Q: What does r2SCAN+rVV10 give for an N atom (bonded to 2 H and C, and to Ir of the surface; donating 2 H bonds to O) of intact adsorbed MeNH2 on Ir(111) slab with a p(2×2) array of O adatoms in threefold fcc positions (¼ monolayer) (coverage 0.98 per nm²)?
A: The r(N-H) is 1.02 Å, the r(N-C) is 1.48 Å, the interatomic distance of the N-Ir bond (adsorbate to substrate) is 2.15 Å, the shortest donated H···O hydrogen-bond length is 2.29 Å and the height along the surface normal, measured from the adsorbate-free slab's topmost heavy atom is 1.0 Å.

Q: What does r2SCAN+rVV10 give for an N atom (in C5H16NSi, which has no bond to the surface; bonded to H, 2 C and Si; donating an H bond to S) of reacted SiMe3(NMe2) (turned into C5H16NSi (with H from the slab, with no bond to the surface)) on zinc-blende ZnS(110) surface with one H2S for every top-layer Zn, a third of them dissociated into SH and H (coverage 0.82 per nm²) (remark: the surface is metastable, as it has a lower form; other products may be lower)?
A: The r(N-H) is 1.08 Å, the r(N-C) is 1.49 Å, the r(N-Si) is 1.85 Å, the H···S distance as donor D in D–H···S is 2.01 Å and the height along the surface normal, measured from the adsorbate-free slab's topmost heavy atom is 2.3 Å.

Task: estimate the r2SCAN+rVV10 result for a surface N atom (bonded to H and Si, and to Sb of the adsorbate; accepting an H bond from N, donating an H bond to N; level with the adsorbate-free surface's top heavy atom) beside the adsorbed product of the step N-H* + Sb(OEt)3 → N-Sb(OEt)2* + EtOH on β-Si3N4 (0001) facet functionalized with NH2 at 6.0/nm² and NH at 6.0/nm² (coverage 0.67 per nm²) (remark: the product may have lower forms).
Answer: r(N-H) 1.02 Å, r(N-Si) 1.72 Å, N–Sb(ads) bond length 1.99 Å, H···acceptor distance of the hydrogen bond accepted from N 2.38 Å and H···N distance as donor D in D–H···N 2.15 Å